Computed values

Calculations on SiGe (F-43m) with Sn on 6.25% of the Si sites (1.5×10²¹ cm⁻³) (ordered alloy, periodic array of neutral dopants, at the undoped r2SCAN lattice, site symmetry -43m) with DFT (r2SCAN) (remark: not checked against measurements) yield a mean bond distance between the tin atom and its first neighbours of 2.568 angstrom, a displacement Δr of Sn relative to the host lattice site of 0.00 angstrom and an average bond length of the replaced host atom before doping of 2.402 angstrom.

Calculations on Ca1 Zn11 (I41/amd) (r2SCAN structure) with LAK yield a Fermi velocity averaged over the Fermi surface of 8.68 ×10⁵ m/s.